[DFT-r2SCAN] Ti4Rh15Sn (P4/mmm): wavelength at the reflectance minimum = 530 nm, reflectivity at the bottom of the spectral dip = 64 %
[DFT-r2SCAN] TaV3Mn4 (Pmmm): wavelength at the reflectance minimum = 550 nm, reflectivity at the bottom of the spectral dip = 48 %
[DFT-r2SCAN] ScRu₂Ga (P4/mmm, No. 123): wavelength at the reflectance minimum = 560 nm, reflectivity at the bottom of the spectral dip = 32 %
[r2SCAN+rVV10] Bi3Se2S2 (C2/m): wavelength at the reflectance minimum = 750 nm, reflectivity at the bottom of the spectral dip = 30 %
[DFT-r2SCAN] Sm3Cu4Ge4 (Immm): wavelength at the reflectance minimum = 580 nm, reflectivity at the bottom of the spectral dip = 44 %
[DFT-r2SCAN] Sc₅P₃ (P6₃/mcm, No. 193): wavelength at the reflectance minimum = 500 nm, reflectivity at the bottom of the spectral dip = 31 %
[DFT-r2SCAN] Ca₂Zn₅Ge₃ (Ibam, No. 72): wavelength at the reflectance minimum = 670 nm, reflectivity at the bottom of the spectral dip = 51 %
[r2SCAN+rVV10] Ba₂Hg (I4/mmm, No. 139): wavelength at the reflectance minimum = 480 nm, reflectivity at the bottom of the spectral dip = 45 %